First-principles data

PBE+D3(BJ) gives a neutral Se monovacancy (V$_\text{Se}$) (site 1 of 4) in 4Ha-niobium diselenide (36 atoms per supercell) (remark: doubtful) a density of states within about 0.4 eV of the Fermi energy of 0.683 states/eV per atom.